Task: estimate the LDA result for Cl₂La₂SeTe (space group Pmm2, orthorhombic) (remark: doubtful: it includes the strain energy of another functional's geometry).
Answer: energy of mixing from LaSeCl and LaTeCl in the Pmmn structure 47.86 meV/atom